With DFT-PBEsol, we obtain for Cu substituting for Co in Co4B6O13 (I-43m) (1 in 8) (remark: not the ground state) a net spin moment of the cell of 22 μB and a largest spin moment on one atom of 2.496 μB.
Calculations on V substituting for Si in orthorhombic MgSiN2 (Pna21) (1 in 8) with DFT-PBEsol yield a net spin moment of the cell of 1 μB and a largest spin moment on one atom of 0.754 μB.
With LDA+U, we obtain for Fe substituting for Si in SiWO5 (C2/c) (1 in 4) a net spin moment of the cell of 4 μB and a largest spin moment on one atom of 3.484 μB.
With vdW-DF2, we obtain for the $\mathrm{V_{Cd}}^{×}$ defect (site 2 of 4) in Cd$_{4}$Zn$_{2}$S$_{5}$Te (Cm, monoclinic) (calculated in a cell of 24 atoms) (remark: doubtful: the moment doesn't fit the electron count, so bands are partly filled on this k-mesh) a net spin moment of the cell of 0.850 μB and a largest spin moment on one atom of 0.123 μB.
Calculations on the $\mathrm{Cu_{Hg}}$ defect in Hg$_{2}$ZnS$_{3}$ (C2, monoclinic) (substituted fraction x = 1/8) with AM05 yield a net spin moment of the cell of 0.928 μB and a largest spin moment on one atom of 0.271 μB.
With DFT-PBEsol, we obtain for the $\mathrm{Al_{Si}}$ defect in Fe$_{6}$CoSi (P4/mmm, tetragonal) (substituted fraction x = 1/4) a net spin moment of the cell of 56.84 μB and a largest spin moment on one atom of 2.409 μB.
With DFT (r2SCAN), we obtain for the $\mathrm{V_{Rb}}^{×}$ defect (site 1 of 2) in Rb$_{2}$KTlBr$_{4}$ (P2/m, monoclinic) (calculated in a cell of 32 atoms) a net spin moment of the cell of 1 μB and a largest spin moment on one atom of 0.127 μB.
With AK13, we obtain for the $\mathrm{Si_{N}}$ defect (next to 2 Ga and 2 In) in ordered In$_{0.2}$Ga$_{0.8}$N (Imm2, orthorhombic) (substituted fraction x = 1/15) a net spin moment of the cell of 0.990 μB and a largest spin moment on one atom of 0.242 μB.
Calculations on the $\mathrm{Co_{Cu}}$ defect in hexagonal delafossite YCuO$_{2}$ (substituted fraction x = 1/8) with DFT (r2SCAN) yield a net spin moment of the cell of 2.001 μB and a largest spin moment on one atom of 1.964 μB.
With HLE16, we obtain for S substituting for O (site 3 of 6) in CuI2O6 (P21) (1 in 24) (remark: doubtful: the run may have ended in a false, metastable or unconverged electronic or spin state) a net spin moment of the cell of 0.001 μB and a largest spin moment on one atom of 0.004 μB.
Calculations on the $\mathrm{P_{S}}$ defect in HfS$_{2}$ (I4$_{1}$/amd, tetragonal) (substituted fraction x = 1/16) with optB88-vdW (remark: doubtful) yield a net spin moment of the cell of 0.220 μB and a largest spin moment on one atom of 0.044 μB.
With DFT-PBEsol, we obtain for a neutral Sn-on-Te antisite (5-fold site) in Cs2PbSn2Te4 (C2/m) (27-atom cell) (remark: doubtful: the moment doesn't fit the electron count, so bands are partly filled on this k-mesh) a net spin moment of the cell of 1.5 μB and a largest spin moment on one atom of 0.329 μB.
Calculations on the $\mathrm{Bi_{Sn}}$ defect in ScFe$_{2}$SnO$_{6}$ (R3, rhombohedral) (substituted fraction x = 1/4) with hybrid DFT (HSE06) (remark: doubtful: the cells may be in different spin or electronic states, so their differences needn't come from the stated change) yield a net spin moment of the cell of 3 μB.
With DFT-PBEsol, we obtain for the $\mathrm{V_{In}}^{×}$ defect (site 2 of 2) in CsYIn$_{2}$Br$_{6}$ (R3, rhombohedral) (calculated in a cell of 30 atoms) a net spin moment of the cell of 1 μB and a largest spin moment on one atom of 0.334 μB.
Calculations on the $\mathrm{Ti_{La}}$ defect in SrLaNiO$_{4}$ (Cmcm, orthorhombic) (substituted fraction x = 1/4) with HISS yield a net spin moment of the cell of 5 μB and a largest spin moment on one atom of 1.715 μB.
With DFT (r2SCAN), we obtain for the $\mathrm{V_{C}}^{×}$ defect (3-fold site) in K$_{3}$CuC$_{4}$N$_{4}$ (R3c, rhombohedral) (calculated in a cell of 48 atoms) a net spin moment of the cell of 2 μB and a largest spin moment on one atom of 1.252 μB.